[DFT (r2SCAN)] LaZnSi(11-20) slab (space group P-6m2, no. 187), slab thickness = 4.2 Å: E_surf = 1.28 J/m^2
[DFT (PBEsol)] ScZnSn (space group Pnma), (010) surface, 6.4 Å film: E_surf = 1.12 J/m^2
[rigid-ion Morse (force field)] Mg5ZnO6(110) slab (space group P-4m2, no. 115), slab thickness = 11.9 Å: E_surf = 0.85 J/m^2
[EAM (force field)] PdAu2 (space group R-3m), (11-20) surface, 4.3 Å film: E_surf = 1.34 J/m^2
[DFT (PBEsol)] Bi2InS4Cl (space group C2/m), (010) surface, 9.7 Å film: E_surf = 0.54 J/m^2
[DFT (PBEsol)] MoRu4Al3(100) slab (space group I4/mmm, no. 139), slab thickness = 10.6 Å: E_surf = 2.69 J/m^2
[hybrid DFT (HSE06)] CaYSeS(11-20) slab (space group R3m, no. 160), slab thickness = 7.9 Å (remark: doubtful: it includes the strain energy of another functional's geometry): E_surf = 0.99 J/m^2
[r2SCAN+D3(BJ)] Ba2AuSb (space group Fm-3m), (110) surface, 8.6 Å film: E_surf = 0.63 J/m^2
[hybrid DFT (HSE06)] IrIn3(100) slab (space group Pnma, no. 62), slab thickness = 11.2 Å (remark: doubtful: it includes the strain energy of another functional's geometry): E_surf = 1.12 J/m^2
[DFT (PBEsol)] Ag3Cu(110) slab (space group P4/mmm, no. 123), slab thickness = 6.0 Å: E_surf = 1.21 J/m^2
[DFT (r2SCAN)] VTa2NbC4 (space group R-3m), (11-20) surface, 4.6 Å film: E_surf = 3.49 J/m^2
[DFT (r2SCAN)] BaFe2Si2(101) slab (space group I4/mmm, no. 139), slab thickness = 11.4 Å (remark: doubtful: the reference from which the result counts may be unsound): E_surf = 0.80 J/m^2
[MACE-MPA-0 (machine-learned potential)] PdAgZn2(110) slab (space group Fm-3m, no. 225), slab thickness = 10.8 Å: E_surf = 0.92 J/m^2
[PBEsol+D3(BJ)] LiO2 (space group Pbca), (001) surface, 7.4 Å film (remark: doubtful: it includes the strain energy of another functional's geometry): E_surf = 0.64 J/m^2
[SCAN] Cs2KIrH6(110) slab (space group Fm-3m, no. 225), slab thickness = 12.4 Å (remark: doubtful: it includes the strain energy of another functional's geometry): E_surf = 0.36 J/m^2
[DFT (LDA)] Cu3Al4 (space group R3m), (11-20) surface, 4.1 Å film (remark: doubtful: it includes the strain energy of another functional's geometry): E_surf = 1.36 J/m^2